DFT results

## YSc4AlN6 (Cm), neutral N vacancy (next to 2 Al and 4 Sc), 24-atom cell
LMBJ results
calculated largest gap near EF: 0.441 eV
calculated HOMO-LUMO gap: 0.000 eV

## orthorhombic KMnF₃ (#62)
vdW-DF2 results
remark: not the ground state
calculated largest gap near EF: 1.213 eV
calculated HOMO-LUMO gap: 1.213 eV